Calculated properties

We ran r²SCAN+rVV10//rev-vdW-DF2 on C$_2$H$_6$* dissociation to 2 CH$_3$* on Ru(0001) (remark: the same calculation in rev-vdW-DF2 missed its lab check) and found that its activation barrier from the adsorbed reactant is 2.05 eV and its energy of the transition state relative to the gas-phase reactant is 1.67 eV.